Calculated properties

1. AlMn2Mo, film, in (110) orientation,, thickness ≈ 8 Å: DFT-LDA DOS within ~0.2 eV of EF 0.890 states/eV per atom, spin polarisation near the Fermi level -33.45 %, max. atomic spin moment ms 1.704 Bohr magnetons
2. tetragonal MnCaAsH (#129): mBEEF (remark: doubtful: it includes the strain energy of another functional's geometry) enthalpy of formation -0.6 eV/atom
3. tetragonal Al5CoIr4(1 1 0) surface (#123), 8.4 Å slab: HSE12s (remark: doubtful) vacuum work function 5.0 eV
4. tetragonal ZrHfCN (#119): DFT-LDA (remark: doubtful: it includes the strain energy of another functional's geometry) enthalpy of formation -1.8 eV/atom
5. monoclinic ordered Mg0.625Zn0.375O (#10), Sb dopant on a Mg site (Sb_Mg) (site 2 of 3), 1/10 substitution: HSE06 hybrid DFT (remark: doubtful: it includes the strain energy of another functional's geometry) ΔE_sub 8.6 eV
6. Rb2Se5 (C2/m), neutral Rb vacancy, 28-atom cell, Se-rich: GGA-PBEsol defect formation enthalpy ΔHf 0.6 eV
7. SrCaAg6 (Pmm2): GGA-PBEsol atomic volume 22 Å³/atom
8. tetragonal V2MgO4 (#141), Ta dopant on a vanadium site (Ta_V), 1/8 substitution: r2SCAN meta-GGA a-axis length 5.949 Å, lattice parameter c 8.560 Å, mean dopant-site bond length (CN = 6) 2.005 Å, per-atom volume change ΔV/V0 2.922 %